First-principles data

At the evGW0@r2SCAN level, ZnCdGa₄O₈ (space group C2/m) (sheared by +2.4% between the [001] and [010] axes) shows a calculated band gap of 2.96 eV.

According to DFT-LDA, Ir₂CuZn (space group P4mm) (-0.75% uniaxial deformation along [100]) has a density of states within about 0.2 eV of the Fermi level of 0.723 states/eV per atom, a mean Fermi velocity of 3.720 10⁵ m/s, an energy relative to the unstrained cell of 0.562 meV/atom and a uniaxial stress, positive in tension of -2.061 GPa.